| crystal | system | method | shortest O-Ir distance (adsorbate O, surface Ir) [Å] | shortest C-Ir distance (adsorbate C, surface Ir) [Å] | maximum O–C bond distance in the adsorbate [Å] | C–H bond length in the adsorbate [Å] | O–H bond length in the adsorbate [Å] |
|---|---|---|---|---|---|---|---|
| HCOOH adsorbed on CH₂CHCH₂-precovered Ir(211) with 1.8 CH₂CHCH₂ per nm² | slab cell with a surface area of 1.09 nm² | rev-vdW-DF2 | 1.99 | 2.13 | 1.39 | 1.11 | 0.98 |